Calculated properties

With HSE06-D3(BJ)//r2SCAN+rVV10 with a CCSD(T) cluster correction, we obtain for the etch step (*O)SiF3 + NH3(g) → *OH + SiF3(NH2)(g) (NH3 breaking the last Si-O back bond; once the site has reacted with 1 HF) on α-quartz SiO₂(0001) surface with 9.7 geminal OH groups per nm² (1.44 nm² surface cell) (remark: r2SCAN+rVV10 missed its lab check on barriers; a higher saddle may lie on the way) a reverse barrier from the adsorbed products of 0.65 eV.